First-principles data

## Tl(0001)/SrO(001) interface
r²SCAN+rVV10 results
spacing: 3.03 Å